Simulation summary

## CsCeCuS₃ (#63)
r2SCAN+SOC results
remark: The undoped crystal's own electrons and holes change the coefficient by 10 μV/K or more up to 10¹⁸ per cm³ at 600 K and up to 10¹⁹ at 900 K, and the second set's often at heavier doping and lower temperature too. Those values hang on the gap, and on giving electrons and holes the same relaxation time. r2SCAN usually makes a gap too narrow. HSE06 gives these bands a gap of 1.69 eV
ratio of electrical conductivity to relaxation time at 600 K without doping: 0.0099 ×10¹⁸ per Ω m s
ratio of electrical conductivity to relaxation time at 900 K without doping: 0.15 ×10¹⁸ per Ω m s

## Ag2HgGeSeS3 (Cm)
HSE06+SOC results
ratio of electrical conductivity to relaxation time at 600 K without doping: 0.00024 ×10¹⁸ per Ω m s
ratio of electrical conductivity to relaxation time at 900 K without doping: 0.014 ×10¹⁸ per Ω m s